DFT results

CdPb2S3 (No. 71) by HSE06 hybrid DFT (remark: doubtful: it includes the strain energy of another functional's geometry) => formation energy per atom -0.58 eV per atom
Ca2CuAuN (No. 123) by DFT (PBEsol) => C33 201.6 GPa, C44 36.21 GPa, unscreened plasma energy averaged over polarisation directions 4.368 eV, ħω_p,c 5.719 eV, ρ0λ averaged over transport directions 15.32 10⁻¹⁶ Ω m², basal-plane resistivity scaling figure of merit (ρ0λ) 22.26 10⁻¹⁶ Ω m²
AgCu2GaO4 (No. 121) by SevenNet-0 (machine-learned potential) => formation energy per atom -0.80 eV per atom
In2TeS (No. 31), +2% strain along the [001] axis, no transverse cell relaxation by r2SCAN meta-GGA => mean nearest-neighbour distance 2.640 angstrom, d_min(S–first shell) 2.550 angstrom, maximum distance from S to its first-shell neighbors 2.607 angstrom
Au2CdSiSeTe3 (No. 8) by BEEF-vdW => atomic volume 30.8 Å^3/atom
GeSc2Te4 (R3m) by rVV10 => formation energy per atom -0.84 eV per atom
IrCu3 (No. 47) by AM05 => density of states within about 0.2 eV of the Fermi energy 0.721 states/eV per atom, mean carrier speed at the Fermi energy 4.365 10⁵ m/s, GH 64.35 GPa, Young's modulus (Voigt–Reuss–Hill average) 174.8 GPa, Poisson's ratio (Voigt–Reuss–Hill average) 0.359, aggregate compressional wave velocity VP 4.730 km/s
Cu2InSbO6 (No. 146) by DFT (PBEsol) => total magnetic moment per atom 0.20 μB per atom
TaMoW3 (I4mm) by r2SCAN+rVV10 => atomic volume 16.1 Å^3/atom
Li4AgBr5 (No. 160) by DFT (PBEsol) => lowest optical phonon frequency at Γ (imaginary shown as negative) 17.10 cm^-1, average high-frequency dielectric constant 3.150, long-wavelength refractive index n∞ averaged over polarisation directions 1.775, extraordinary minus ordinary refractive index -0.015
Sr3Bi2 (P-3m1) by PBEsol+U => calculated band-gap energy 0.17 eV
KAu2PSe4 (No. 23) by SevenNet-l3i5 (machine-learned potential) (remark: without LO-TO splitting) => highest optical phonon frequency at Γ 346 cm^-1